AM05 predicts that tetragonal Zr3HfCN3 [P4mm] has a density of states within about 0.4 eV of the Fermi energy of 0.296 states/eV per atom.